{"formula": "CaAg4W3O12", "sg": "P2/c", "xc": "r²SCAN", "volumetric mass density [g/cc]": 7.62, "E_hull (compound itself excluded from the hull) [meV/atom]": 22, "cohesive energy [eV per atom]": 5.41}
{"formula": "Na4Li3Ba8AgTe8F8(112) surface", "sg": "P-42m, tetragonal", "xc": "r²SCAN+rVV10", "surface energy σ [J/m2]": 0.58}
{"formula": "Sb2SiO5", "sg": "Cmc2_1, orthorhombic", "xc": "HSE06", "V/N [Å³ per atom]": 20.3}
{"formula": "Mo4Be3B5", "sg": "P63/mmc", "case": "(20-21) surface", "xc": "LDA", "surface energy σ [J/m2]": 3.11}